HSEsol gives CdHgZn6Te3Se5 in Cm (remark: doubtful: it includes the strain energy of another functional's geometry) a mixing enthalpy with respect to Cm CdHgZn6Te8 and Cm CdHgZn6Se8 of 25.15 meV/atom.